a-InGaZnO4 (low density, 5.24 g/cc), Ga atom (bonded to 4 O at 1.83 to 1.87 Å), pristine, quenched model 7; HSE06 on r2SCAN geometries (remark: such values missed their lab check; a learned potential made the glass); ⁷¹Ga quadrupole coupling C_Q (eQV_zz/h) 8.5 MHz
amorphous indium gallium zinc oxide with an atomic ratio of In:Ga:Zn = 2:2:1, Ga atom (bonded to 4 O; 2.77 Å from the defect) at interstitial H (charge +1; as a hydroxyl; nearest metals Zn at 2.5 Å, Zn at 2.7 Å, Ga at 2.8 Å, In at 2.8 Å and In at 2.9 Å); DFT (r2SCAN) (remark: such values missed their lab check; a learned potential made the glass); ⁷¹Ga quadrupole coupling C_Q (eQV_zz/h) 17.8 MHz; quadrupolar asymmetry parameter ηQ 0.32
amorphous indium gallium zinc oxide with an atomic ratio of In:Ga:Zn = 1:3:2, Ga atom (bonded to 4 O; 3.67 Å from the defect) at interstitial H (charge +1; as a hydroxyl; nearest metals Zn at 2.4 Å, Ga at 2.4 Å, In at 2.7 Å, Zn at 3.1 Å and In at 3.1 Å); HSE06 on r2SCAN geometries (remark: such values missed their lab check; a learned potential made the glass); ⁷¹Ga quadrupole coupling C_Q (eQV_zz/h) 10.1 MHz
am-Ga2O3, Ga atom (bonded to 5 O; 1.92 Å from the defect) at an O vacancy (charge +2; the missing O was bonded to 3 Ga; nearest metals Ga at 1.9 Å, Ga at 2.1 Å, Ga at 2.3 Å, Ga at 3.0 Å and Ga at 3.1 Å); DFT (r2SCAN) (remark: such values missed their lab check; a learned potential made the glass; includes a lasting rearrangement of the glass); ⁷¹Ga quadrupole coupling C_Q (eQV_zz/h) 17.2 MHz; quadrupolar asymmetry parameter ηQ 0.09
amorphous indium gallium zinc oxide with an atomic ratio of In:Ga:Zn = 4:2:3, Ga atom (bonded to 4 O; 2.88 Å from the defect) at an O vacancy holding two H (charge +2; as one H on metal and a hydroxyl; the missing O was bonded to 3 In; nearest metals In at 2.1 Å, In at 2.5 Å, Zn at 2.8 Å, In at 2.9 Å and Zn at 3.4 Å); DFT (r2SCAN) (remark: such values missed their lab check; a learned potential made the glass; the sign means little, as η is near 1); ⁷¹Ga quadrupole coupling C_Q (eQV_zz/h) -20.4 MHz; quadrupolar asymmetry parameter ηQ 0.96
amorphous gallium zinc oxide with an atomic Ga:Zn ratio of 5:1, Ga atom (bonded to 4 O at 1.82 to 1.93 Å), pristine, quenched model 1; HSE06 on r2SCAN geometries (remark: such values missed their lab check; a learned potential made the glass); ⁷¹Ga quadrupole coupling C_Q (eQV_zz/h) 27.3 MHz
amorphous indium gallium oxide with an atomic In:Ga ratio of 1:2, Ga atom (bonded to 4 O; to 5 O without the defect; 2.03 Å from the defect) at an O vacancy (charge +2; the missing O was bonded to 1 In and 2 Ga; nearest metals In at 1.9 Å, Ga at 2.0 Å, Ga at 2.1 Å, In at 3.3 Å and In at 3.4 Å); DFT (r2SCAN) (remark: such values missed their lab check; a learned potential made the glass; includes a lasting rearrangement of the glass; the sign means little, as η is near 1); ⁷¹Ga quadrupole coupling C_Q (eQV_zz/h) -13.0 MHz; quadrupolar asymmetry parameter ηQ 0.90
amorphous indium gallium zinc oxide with an atomic ratio of In:Ga:Zn = 2:1:1, Ga atom (bonded to 5 O; 3.81 Å from the defect) at an O vacancy holding one H (charge -1; as H on metal; the missing O was bonded to 1 In, 1 Ga and 1 Zn; nearest metals In at 2.2 Å, In at 2.6 Å, Ga at 3.3 Å, Zn at 3.6 Å and Ga at 3.8 Å); HSE06 on r2SCAN geometries (remark: such values missed their lab check; a learned potential made the glass; it may ionize in a larger cell; metals trap two of the electrons, and in HSE06 such forms are almost never as stable as charge +1; includes a lasting rearrangement of the glass); ⁷¹Ga quadrupole coupling C_Q (eQV_zz/h) 12.6 MHz
amorphous In-Ga-Zn oxide (In:Ga:Zn = 1:2:1), Ga atom (bonded to 4 O; 3.56 Å from the defect) at interstitial H (charge -1; as a hydroxyl; nearest metals Zn at 2.3 Å, Ga at 2.4 Å, Zn at 2.9 Å, In at 2.9 Å and Ga at 3.0 Å); DFT (r2SCAN) (remark: such values missed their lab check; a learned potential made the glass; metals trap two of the electrons, and in HSE06 such forms are almost never as stable as charge +1; includes a lasting rearrangement of the glass); ⁷¹Ga quadrupole coupling C_Q (eQV_zz/h) 12.7 MHz; quadrupolar asymmetry parameter ηQ 0.86
amorphous Ga-Zn oxide (Ga:Zn = 1:1), Ga atom (bonded to 4 O; 3.92 Å from the defect) at an O vacancy holding one H (charge -1; as H on metal; the missing O was bonded to 2 Ga and 2 Zn; nearest metals Zn at 1.9 Å, Ga at 2.1 Å, Ga at 2.1 Å, Zn at 2.2 Å and Zn at 3.2 Å); HSE06 on r2SCAN geometries (remark: such values missed their lab check; a learned potential made the glass; metals trap two of the electrons, and in HSE06 such forms are almost never as stable as charge +1); ⁷¹Ga quadrupole coupling C_Q (eQV_zz/h) 15.5 MHz
amorphous indium gallium oxide with an atomic In:Ga ratio of 1:1, Ga atom (bonded to 4 O at 1.82 to 1.89 Å) (the lower in coupling of 2 such), pristine, quenched model 1; LAK on r2SCAN geometries (remark: such values missed their lab check; a learned potential made the glass); ⁷¹Ga quadrupole coupling C_Q (eQV_zz/h) -13.7 MHz
amorphous indium gallium oxide with an atomic In:Ga ratio of 1:5, Ga atom (neighbours O at 1.88, 1.88 and 1.90 Å; H at 1.53 Å; nearest metal Ga at 2.93 Å; 1.53 Å from the defect) at interstitial H (charge -1; as H on metal; nearest metals Ga at 1.5 Å, Ga at 2.8 Å, Ga at 3.1 Å, Ga at 3.3 Å and In at 3.4 Å); DFT (r2SCAN) (remark: such values missed their lab check; a learned potential made the glass; usually not the lowest form at this charge); ⁷¹Ga quadrupole coupling C_Q (eQV_zz/h) -27.2 MHz; quadrupolar asymmetry parameter ηQ 0.64
amorphous gallium zinc oxide with an atomic Ga:Zn ratio of 2:1, Ga atom (bonded to 5 O; to 4 O without the defect; 3.84 Å from the defect) at interstitial H (charge -1; as H on metal; nearest metals Ga at 1.6 Å, Ga at 1.9 Å, Ga at 2.6 Å, Zn at 2.7 Å and Zn at 3.2 Å); HSE06 on r2SCAN geometries (remark: such values missed their lab check; a learned potential made the glass; usually not the lowest form at this charge); ⁷¹Ga quadrupole coupling C_Q (eQV_zz/h) -10.9 MHz
amorphous In-Ga-Zn oxide (In:Ga:Zn = 1:1:4), Ga atom (bonded to 4 O; 3.99 Å from the defect) at an O vacancy holding one H (charge -1; as H on metal; the missing O was bonded to 1 Ga and 2 Zn; nearest metals Ga at 1.9 Å, Zn at 2.0 Å, Zn at 2.5 Å, Zn at 3.5 Å and Zn at 3.6 Å); HSE06 on r2SCAN geometries (remark: such values missed their lab check; a learned potential made the glass; metals trap two of the electrons, and in HSE06 such forms are almost never as stable as charge +1; includes a lasting rearrangement of the glass); ⁷¹Ga quadrupole coupling C_Q (eQV_zz/h) 10.6 MHz
amorphous indium gallium zinc oxide with an atomic ratio of In:Ga:Zn = 5:1:6, Ga atom (bonded to 4 O; 3.70 Å from the defect) at an O vacancy holding one H (charge +1; as H on metal; the missing O was bonded to 2 In and 2 Zn; nearest metals Zn at 2.0 Å, In at 2.2 Å, Zn at 2.2 Å, In at 2.3 Å and Ga at 3.7 Å); LAK on r2SCAN geometries (remark: such values missed their lab check; a learned potential made the glass); ⁷¹Ga quadrupole coupling C_Q (eQV_zz/h) 34.6 MHz
amorphous gallium zinc oxide with an atomic Ga:Zn ratio of 1:5, Ga atom (bonded to 4 O; 3.57 Å from the defect) at an O vacancy holding one H (charge -1; as H on metal; the missing O was bonded to 1 Ga and 2 Zn; nearest metals Zn at 1.8 Å, Zn at 2.1 Å, Zn at 2.7 Å, Zn at 2.7 Å and Ga at 2.9 Å); DFT (r2SCAN) (remark: such values missed their lab check; a learned potential made the glass; metals trap two of the electrons, and in HSE06 such forms are almost never as stable as charge +1); ⁷¹Ga quadrupole coupling C_Q (eQV_zz/h) 10.7 MHz; quadrupolar asymmetry parameter ηQ 0.80